| crystal | symmetry | case | functional | remark | CBM effective mass [m0] | experiment |
|---|---|---|---|---|---|---|
| ordered Ga0.5In1.5O3 | No. 146 | - | DFT (PBEsol) | - | 0.16 | - |
| In2GaAlS6 | No. 187 | P = 1.5 GPa | LAK | - | 0.22 | - |
| Rb2KAsF6 | No. 225 | +2.25% [001]/[110] shear strain | DFT (PBEsol) | doubtful: the k-points may have missed a band edge, or a crossing of bands | 1.28 | - |
| ordered Ge0.125Si0.875 | No. 160 | - | DFT (PBEsol) | - | 0.26 | - |
| ZnCdGaIn3O8 | R3m | - | r2SCAN+D3(BJ) | - | 0.21 | - |
| rock-salt rubidium bromide | - | (001) in-plane biaxial strain of -1% | DFT (PBEsol) | - | 0.36 | - |
| B6N5P | No. 146 | (0001) in-plane biaxial strain of -3.6% | GLLB-SC | - | 0.41 | - |
| Ba3ZrTi2O9 | No. 123 | - | r2SCAN meta-GGA | - | 0.70 | - |
| CsCl-type potassium iodide | - | (110) in-plane biaxial strain of +0.8% | DFT (PBEsol) | - | 0.28 | unstrained KI (Fm-3m): electron mass = 0.536 m_e (polaron mass, cyclotron resonance) |
| In5AlP5As | No. 156 | +0.8% uniaxial deformation along [1-100] | DFT (PBEsol) | - | 0.05 | - |
| In2Al8P5Sb5 | No. 8 | uniaxial [010] strain of +4.5%, laterally clamped | r2SCAN meta-GGA | - | 0.43 | - |
| HfZr3S8 | I-42m | at 0.5 GPa | revPBE | - | 0.27 | - |
| InGaAlP3 | No. 44 | under biaxial strain of +3% in the (001) plane, other dimensions fixed | DFT (PBEsol) | - | 0.11 | - |
| monoclinic lanthanum orthotantalate | No. 14 | uniaxial [010] strain of +1%, laterally clamped | r2SCAN meta-GGA | doubtful | 0.97 | - |
| Y2InGaO6 | No. 146 | - | DFT (PBEsol) | - | 0.34 | - |
| half-Heusler TaFeSb | No. 216 | - | DFT (PBE) | - | 0.35 | - |